{"compound": "tetragonal Y2Sc2Ge2C", "space_group": "I4/mmm, #139", "method": "PBEsol", "formation energy [eV per atom]": -0.9}